DFT results

With r²SCAN, we obtain for the (301) facet of lutetium oxyhydride (LuHO) in Pnma a surface energy of 1.0 J/m².
Calculations on calcium metaborate(I) (temperature: 300) with Boltzmann equation in the hybrid HSE06 yield a mean lattice thermal conductivity at 300 K by the Boltzmann equation in HSE06 of 4.03 W/(m K), a lattice thermal conductivity in HSE06 at 300 K in the worst direction of 1.98 W/(m K), a ratio of the lattice thermal conductivity in HSE06 at 300 K in the best direction to that in the worst of 4, a mean width of the phonons, as a share of their frequency, in HSE06 at 300 K of 3.8 % and a share of the lattice thermal conductivity that is tunnelling between modes at 300 K by the Boltzmann equation in HSE06 of 11.90 %.
With r²SCAN, we obtain for the (211) facet of alpha-zirconium monosilicide a surface energy of 1.8 J/m².
With r²SCAN, we obtain for the (110) facet of Cs$_{2}$RbHf$_{3}$Ge$_{3}$SbO$_{16}$ in Cm (remark: may be polar) a surface energy of 0.9 J/m².
Calculations on Zn$_{5}$(CN$_{2}$)$_{4}$(OH)F in Imm2 with r2SCAN+rVV10 yield a density of 3.41 g/cm³, an energy above competing phases of 40 meV/atom and a cohesive energy of 4.65 eV/atom.
With Ziman's formula (on r2SCAN's electron-phonon coupling, with PBEsol's spin-orbit correction), we obtain for PtTe2 in R-3m (spin-orbit: if heavy) a rise of the phonon-limited resistivity with temperature at 300 K in r2SCAN, with any correction for spin-orbit coupling of 0.350 % per K.
With r2SCAN, of the electrons alone, at long wavelengths, we obtain for BiAsO3 in P21 a birefringence of 0.104 and a refractive index of 2.216.
With r2SCAN, at 300 K with vibrations, we obtain for HfB$_{2}$O$_{5}$ in P2$_{1}$/c a volume at 300 K with vibrations by r2SCAN of 8.58 Å³ per atom.